{"compound": "TaV3Mo8", "space_group": "Cmmm", "method": "r2SCAN", "elastic constant (C11) [GPa]": 357, "elastic constant (C12) [GPa]": 163, "elastic constant (C13) [GPa]": 215, "elastic constant (C22) [GPa]": 434, "elastic constant (C23) [GPa]": 156, "elastic constant (C33) [GPa]": 380}
{"compound": "Sr2ZnTe3", "space_group": "Pnma", "method": "r²SCAN+rVV10", "hole mass (along c) [m_e]": 0.72, "hole mass (along a) [m_e]": 0.87, "hole mass (along b) [m_e]": 1.5}
{"compound": "La5AuIn4", "space_group": "P4/mmm", "method": "r2SCAN", "electrons per atom (filled shells, In 5s)": 1.2, "band centre from the Fermi level (filled shells, In 5s) [eV]": -5.29, "electrons per atom (filled shells, In 5p)": 2.0, "band centre from the Fermi level (filled shells, In 5p) [eV]": -1.41}
{"compound": "La2CuSe", "space_group": "Cmcm", "method": "r²SCAN+rVV10", "unscreened plasma energy of free electrons [eV]": 2.87, "least unscreened plasma energy over polarisations [eV]": 1.93, "lowest plasmon [eV]": 11.60, "plasmonic quality −ε1/ε2 at 633 nm": 0.34, "sunlight absorbed by an opaque piece [%]": 46, "daylight through a 10 nm film [%]": 54}
{"compound": "Fr2PtF6", "space_group": "P-3m1", "method": "r2SCAN", "electron effective mass [m_e]": 6.80}
{"compound": "Ba3InSn8", "space_group": "P3m1", "method": "r2SCAN", "elastic constant (C11) [GPa]": 44.8, "elastic constant (C12) [GPa]": 7.9, "elastic constant (C13) [GPa]": 15.5, "elastic constant (C33) [GPa]": 42.3, "elastic constant (C44) [GPa]": 17.7, "elastic constant (C14) [GPa]": -1.6}
{"compound": "MgZr4Se8", "space_group": "C2/m", "method": "r2SCAN", "width of hyperbolic range [eV]": 0.78, "mean interband ε2 from 800 to 2500 nm": 0.49}
{"compound": "Nb4NiRu5", "space_group": "C2/m", "method": "r2SCAN", "electrons per atom (filled shells, Nb 4d)": 4.1, "band centre from the Fermi level (filled shells, Nb 4d) [eV]": -3.28, "electrons per atom (filled shells, Ni 3d)": 8.8, "band centre from the Fermi level (filled shells, Ni 3d) [eV]": -2.25, "electrons per atom (filled shells, Ru 4d)": 7.3, "band centre from the Fermi level (filled shells, Ru 4d) [eV]": -3.06}
{"compound": "La4S7", "space_group": "I-42m", "method": "r2SCAN", "mean Bader basin volume (La) [Å³]": 20.6, "mean Bader basin volume (S) [Å³]": 26.8}
{"compound": "La5Rh4", "space_group": "Pnma", "method": "r2SCAN", "volume [Å³/atom]": 24.9}
{"compound": "Y4ZnIn3", "space_group": "P4/mmm", "method": "r2SCAN", "states at the Fermi level [per eV per atom]": 0.49}
{"compound": "CrPdPt4", "space_group": "Pmmm", "method": "r2SCAN", "mean Bader basin volume (Cr) [Å³]": 9.8, "mean Bader basin volume (Pd) [Å³]": 13.8, "mean Bader basin volume (Pt) [Å³]": 16.5}
{"compound": "V12GaSi3", "space_group": "Pmmm", "method": "r2SCAN", "shear modulus [GPa]": 80.2, "Young's modulus [GPa]": 212, "Poisson ratio": 0.32, "density [g/cm³]": 6.13, "hydrostatic bulk modulus [GPa]": 199, "universal anisotropy index": 0.15}
{"compound": "RbTaSi3O9", "space_group": "P-6c2", "method": "HSE06", "calculated band gap [eV]": 6.03}
{"compound": "TaFeOsGa", "space_group": "F-43m", "method": "r2SCAN", "electron density of states mass [m_e]": 6.4, "effective density of conduction states at 300 K [per cm³]": 4e+20, "distance to the next conduction band [eV]": 0.00, "hole mass [m_e]": 0.37, "hole density of states mass [m_e]": 0.74, "effective density of valence states at 300 K [per cm³]": 1.6e+19}
{"compound": "MgPd9Al2", "space_group": "P4/mmm", "method": "r2SCAN", "remark": "metallic, and in good metals electrons carry most of the heat", "bulk over shear modulus": 3.62, "longitudinal sound speed [km/s]": 4.83, "transverse sound speed [km/s]": 2.17, "mean sound speed [km/s]": 2.45, "Debye temperature [K]": 297, "minimum lattice thermal conductivity [W/(m K)]": 0.85}
{"compound": "MgNi2O4", "space_group": "Pmmn", "method": "r²SCAN+U", "plasma frequency [eV]": 0.22, "rms Fermi velocity [×10⁵ m/s]": 1.00, "lowest plasma frequency [eV]": 0.08, "highest plasma frequency [eV]": 0.27, "resistivity times mean free path along best axis [×10⁻¹⁶ Ω m²]": 739}
{"compound": "LaPoBr", "space_group": "Pnma", "method": "r²SCAN+rVV10", "calculated band gap [eV]": 0.86}
{"compound": "C13H11Cl2N2Sb", "space_group": "P21/m", "method": "r²SCAN+rVV10", "electron mass (along b) [m_e]": 1.5, "electron mass (at 12° from c) [m_e]": 5.5, "electron mass (at 12° from the normal to the bc plane) [m_e]": 8.9}
{"compound": "ZrV", "space_group": "P4/nmm", "method": "r2SCAN", "nearest neighbours (V–V) [Å]": 2.66, "nearest neighbours (Zr–V) [Å]": 2.95}
{"compound": "YClF2", "space_group": "Cmcm", "method": "r²SCAN shifted to the HSE06 gap", "refractive index at long wavelengths": 1.73, "electronic permittivity": 2.98, "refractive index at 589 nm": 1.75, "birefringence at long wavelengths": 0.102, "birefringence at 589 nm": 0.111, "Abbe number": 56}
{"compound": "SrRh3Ga2", "space_group": "P6/mmm", "method": "r2SCAN", "states at the Fermi level per eV per atom of its element (Sr 4d)": 0.17, "states at the Fermi level per eV per atom of its element (Rh 4d)": 0.54, "states at the Fermi level per eV per atom of its element (Ga 4s)": 0.043, "states at the Fermi level per eV per atom of its element (Ga 4p)": 0.26}
{"compound": "Mg3AuIn", "space_group": "C2/m", "method": "r2SCAN", "calculated band gap [eV]": 0.00}
{"compound": "Sr2Au6Ga3", "space_group": "R-3c", "method": "r2SCAN", "mean Bader basin volume (Sr) [Å³]": 18.2, "mean Bader basin volume (Au) [Å³]": 24.5, "mean Bader basin volume (Ga) [Å³]": 14.6}